First-principles data

r²SCAN gives tetragonal InNSc₂Ti (P4/mmm) a shortest Ti–N bond length of 2.09 Å, a shortest Sc–N bond length of 2.24 Å and a shortest Sc–In bond length of 3.06 Å.
r2SCAN+rVV10 gives orthorhombic C₂H₈I₃NSn (Pna2₁) a shortest N–H bond length of 1.03 Å, a shortest H–C bond length of 1.09 Å, a shortest H–I bond length of 2.91 Å and a shortest Sn–I bond length of 3.01 Å.
r²SCAN predicts that Zr4Ti2Sn3C3 (C2/c) has a shortest Ti–C bond length of 2.17 Å, a shortest Zr–C bond length of 2.28 Å and a shortest Ti–Sn bond length of 3.05 Å.
r²SCAN predicts that orthorhombic Al₂Cu₃Ni₃ (Pmmm) has a shortest Ni–Al bond length of 2.46 Å, a shortest Ni–Cu bond length of 2.48 Å and a nearest-neighbour spacing d(Cu–Cu) of 2.50 Å.
r²SCAN gives cubic Ce₆CoPuSn₂ (Fm-3m) a shortest Ce–Pu bond length of 2.46 Å, a shortest Ce–Co bond length of 2.62 Å and a shortest Ce–Sn bond length of 3.59 Å.
r²SCAN gives monoclinic As₄Ca₃Ni₂ (C2/m) a shortest Ni–As bond length of 2.23 Å, a shortest Ca–Ni bond length of 3.00 Å and a shortest Ca–As bond length of 3.03 Å.
r²SCAN gives hexagonal BaGdN₇Si₄ (P6₃mc) a shortest Si–N bond length of 1.70 Å, a shortest Gd–N bond length of 2.35 Å and a shortest Ba–N bond length of 3.00 Å.
r²SCAN gives tetragonal Mn₃Pd₄Zn (I4/mmm) a shortest Mn–Pd bond length of 2.67 Å and a shortest Pd–Zn bond length of 2.67 Å.
r²SCAN gives orthorhombic CuPtSi (Pnma) a shortest Pt–Si bond length of 2.36 Å and a shortest Cu–Si bond length of 2.47 Å.
r2SCAN+rVV10 gives monoclinic BaBi₂CuPt (P2₁/m) a shortest Cu–Bi bond length of 2.72 Å, a shortest Pt–Bi bond length of 2.77 Å and a shortest Ba–Cu bond length of 3.34 Å.
r²SCAN gives La2Zn2In (Cmmm) a nearest-neighbour spacing d(Zn–Zn) of 2.65 Å, a shortest Zn–In bond length of 2.91 Å and a shortest La–Zn bond length of 3.17 Å.
r2SCAN+rVV10 gives hexagonal BiCuEu (P6₃/mmc) a shortest Cu–Bi bond length of 2.65 Å and a shortest Eu–Cu bond length of 3.38 Å.
r²SCAN gives orthorhombic GaLaNi₄ (Cmmm) a shortest Ni–Ga bond length of 2.48 Å, a nearest-neighbour spacing d(Ni–Ni) of 2.48 Å and a shortest La–Ni bond length of 2.80 Å.
r²SCAN predicts that monoclinic Se₂Te₂V₃ (C2/m) has a shortest V–Se bond length of 2.50 Å and a shortest V–Te bond length of 2.78 Å.
r²SCAN predicts that tetragonal Au₂InSrZn (I-4m2) has a shortest Au–In bond length of 2.74 Å, a shortest Au–Zn bond length of 2.74 Å and a shortest Sr–Au bond length of 3.37 Å.
r²SCAN predicts that hexagonal Ba₄Nb₃O₁₂ (P6₃mc) has a shortest Nb–O bond length of 1.85 Å and a shortest Ba–O bond length of 2.72 Å.